Simulation summary

r²SCAN+rVV10 run on pseudomorphic Re on Ag(100), 2 monolayers finished: work function (WF) = 4.41 eV, shortest distance between the first layer and substrate Ag atoms = 2.98 angstrom, atoms-in-molecules (AIM) charge per atom of the first layer = 0.11 e, magnitude of the Hirshfeld spin moment per top-layer atom = 0.00 μ_B, E_d − E_F of the surface layer = -0.65 eV
detailed balance with unit sticking on rev-vdW-DF2 run on CH3NC(CH3)NCH2 adsorbate on Ru(10-15) (remark: this method missed its lab check on binding energies) finished: log10 of the thermal desorption rate constant k_des in s⁻¹ at 200 °C = -20.5, log10 of the thermal desorption rate constant k_des in s⁻¹ at 300 °C = -13.6, log10 of the thermal desorption rate constant k_des in s⁻¹ at 400 °C = -8.9
ωB97M-V/SMD//B3LYP-D4 run on the aqueous cleavage of the Si-N bond of Si(OH)-NH at a corner of the cage Si4(NH)6, whose other corners bear H (a cluster model of silicon nitride) by H3PO4, 3 further explicit waters, etchant at 1 mol/L, associative path (remark: this method missed its lab check; the change with temperature is unreliable; ωB97M-V's Si-N barriers are far below those from measured etch rates) finished: Gibbs free energy of activation ΔG‡ at 80 °C for the greatest climb from the reactants or any previously reached minimum = 11.4 kJ mol⁻¹, log₁₀(k_TST/s⁻¹) per bond (80 °C, [etchant] = 1 M) = 11.2, Gibbs free energy of activation ΔG‡ at 160 °C for the greatest climb from the reactants or any previously reached minimum = 27.7 kJ mol⁻¹, log₁₀(k_TST/s⁻¹) per bond (160 °C, [etchant] = 1 M) = 9.6
r2SCAN run on amorphous 5:1:6 indium-gallium-zinc oxide, Zn atom (bonded to 5 O; 3.76 Å from the defect) at an O vacancy (charge 0; the missing O was bonded to 1 In and 3 Zn; nearest metals In at 1.5 Å, Zn at 1.8 Å, Zn at 1.9 Å, Zn at 2.6 Å and Zn at 3.0 Å) (remark: not checked against measurements; a learned potential made the glass; with the core hole its sign may differ) finished: initial-state Zn 1s core-level shift (CLS) from the mean Zn binding energy in the defect-free film = 0.01 eV, Zn 1s BE shift (initial state only, same atom, defective minus pristine) = 0.06 eV
PBEsol + non-self-consistent spin-orbit coupling on rescaled r²SCAN geometries run on MoP (P-6m2, no. 187), unsupported 0.84-nm-thick nanosheet with (10-10) faces, made, 6 atomic layers thick, inequivalent surfaces, P-terminated top covered by an ordered chlorine overlayer at 9.7 atoms nm⁻² finished: DOS at E_F per conductor atom = 0.688 states/(eV atom)
r²SCAN+rVV10//rev-vdW-DF2 run on reaction (Cp)* → CHCHCHCHCH* on Rh(111) precovered with 3.0 I per nm², A = 1.01 nm² (remark: the same calculation in rev-vdW-DF2 missed its lab check on clean surfaces' barriers; the slab's lower magnetic state isn't used) finished: intrinsic activation energy of the surface step, from the adsorbed reactant = 1.28 eV, reverse activation barrier from the adsorbed product = 0.84 eV, ΔΔE_TS (covered − clean, each vs. gas phase) = 0.28 eV
a mean-field microkinetic model on optB88-vdW//rev-vdW-DF2 (worse than guessing on published processes) run on thermal ALD of iridium films on Ir(111) from IrF6, with NH3 as the second reactant, doses: 10 Pa for 2 s then 100 Pa for 10 s, with 5 s purges (remark: this model missed its lab check; no growth of Ir; that may be false, as this functional puts deposition too far uphill) finished: net GPC (Ir, 100 °C) = 0.00 atoms/nm², net GPC (Ir, 200 °C) = 0.00 atoms/nm², net GPC (Ir, 300 °C) = 0.00 atoms/nm², net GPC (Ir, 400 °C) = 0.029 atoms/nm²
transition-state theory with Eckart tunneling on ωB97M-V//ωB97X-D3(BJ) run on gas-phase reaction HfCpCl3 + Si(OH)(OSiH3)3 → HfCp(OH)Cl2 + SiCl(OSiH3)3, second reactant: a molecular model of a lone silanol; surface modeled: silica (remark: not checked against measurements; another of the model's groups binds in the highest saddle, which may lie too low) finished: log10 of the high-pressure-limit rate constant (cm³ molecule⁻¹ s⁻¹) at 100 °C = -23.3, log10 of the high-pressure-limit rate constant (cm³ molecule⁻¹ s⁻¹) at 200 °C = -22.4, log10 of the high-pressure-limit rate constant (cm³ molecule⁻¹ s⁻¹) at 300 °C = -21.7, log10 of the high-pressure-limit rate constant (cm³ molecule⁻¹ s⁻¹) at 400 °C = -21.2
RPBE run on Σ21 (4-21)[11-2] symmetric tilt grain boundary in L12 Al3Sc (remark: not checked against measurements) finished: specific grain boundary energy = 0.888 J m-2
HSE06 on r²SCAN+rVV10 geometries run on monoclinic (P21/c) Hf0.5Zr0.5O2 with Si on 9.38% of the cation sites, stress-free, one quasi-random Zr15Hf14Si3O64 cell (remark: not checked against measurements; the monoclinic phase is strongly distorted) finished: total energy difference with respect to the polar Pca2_1 polymorph = -70.2 meV per formula unit
ωB97M-V//r²SCAN+rVV10 run on a-Si3N4 with 4.3 NH2/nm² and 4.3 NH/nm², reaction Ru(tmm)(CO)3 → Ru(tmm)(CO)2* + CO (Ru(tmm)(CO)3 = tricarbonyl(trimethylenemethane)ruthenium), supercell area of 1.16 nm² (remark: not checked against measurements; its edge-sharing tetrahedra may be unusually reactive; one patch of a glass that a learned potential made; the slab has a lower form) finished: ΔE_rxn (separated reactants → adsorbed products) = -0.16 eV, ΔE_rxn (separated reactants → separated products) = 0.06 eV, energy of desorption of the volatile product = 0.22 eV
r²SCAN+rVV10 run on GaN(0001) with 0.75 ML NH2 and 0.25 ML NH3 on the top-layer Ga atoms, band of the rock of NH2 bonded to Ga (mixed with the wag of NH2 bonded to Ga; the 3rd highest in wavenumber of 3 such; 2 modes per cell), simulation cell of 1.0 nm² (remark: the slab has an unscreened polarization field) finished: contrib. of named motion to band = 66 %